* gaseous Ru(allyl)I(CO)2, name: (allyl)dicarbonyliodoruthenium: G0W0@ωB97X-D3(BJ)//ωB97X-D3(BJ) (remark: not checked against measurements) binding energy of occupied level 13 (counted from the highest, with levels of like energy grouped) 17.2 eV, binding energy of occupied level 14 (counted from the highest, with levels of like energy grouped) 19.3 eV, binding energy of occupied level 15 (counted from the highest, with levels of like energy grouped) 19.5 eV, binding energy of occupied level 16 (counted from the highest, with levels of like energy grouped) 19.8 eV, binding energy of occupied level 17 (counted from the highest, with levels of like energy grouped) 22.5 eV, binding energy of occupied level 18 (counted from the highest, with levels of like energy grouped) 26.1 eV
* HfO₂/SiO₂/Si₀.₇₅Ge₀.₂₅(001) (channel strained to Si), added F atom (bonded to 1 Si at 1.68 Å; 1.1 Å into the amorphous SiO2 from the Si0.75Ge0.25/SiO2 interface at the channel's upper face) at an O vacancy with added F (charge -1; 0.6 Å into the amorphous SiO2 from the Si0.75Ge0.25/SiO2 interface at the channel's upper face) in a stack: PBEsol ΔSCF on HSE06 geometries (remark: atoms' shifts narrowly missed their lab check; one small model of the interface; the alloy is an ordered stand-in) core-level F 1s binding energy (from the valence band maximum of Si0.75Ge0.25, calibrated to one measured line) 684.26 eV
* am-In₂O₃, 11 O atoms (those within 4 Å of the defect) at an O vacancy (charge 0; the missing O was bonded to 4 In; nearest metals In at 1.7 Å, In at 2.0 Å, In at 2.3 Å, In at 2.7 Å and In at 3.4 Å): DFT-r2SCAN (remark: not checked against measurements; a learned potential made the glass) mean initial-state O 1s binding-energy shift (relative to the same atoms without the defect) 0.08 eV
* MoOCl₄* + SiI₃* → MoOCl₃* + SiClI₃* on the Si-terminated hexagonal MoSi₂(101̄1) surface: harmonic transition-state theory on optB88-vdW//rev-vdW-DF2 (remark: the same calculation in rev-vdW-DF2 missed its lab check on barriers; the surface itself rearranges; the path may rise further; only an estimate, as no saddle converged; further bonds break past the saddle) log10 of the backward rate constant in s⁻¹ (300 °C, per site at unit coverages) 0.9